- tetragonal PtNi4Al5 [P4/mmm, No. 123]: DFT (PBEsol) cell volume per atom 12.3 Å^3/atom
- orthorhombic Si2CN4 [Aea2, No. 41], -1.2% (001) biaxial strain: WC computed lowest direct band-gap energy E_dir 4.249 eV
- AgAu4Pd [P-6m2], at 12 GPa: DFT (PBE) electronic density of states near the Fermi level (within about 0.2 eV) 0.328 states/eV per atom
- rhombohedral ordered Cd0.2Zn0.8S0.8Se0.2 [R3m, No. 160], +1.5% (0001) biaxial strain: DFT (PBEsol) electron effective mass 0.14 m0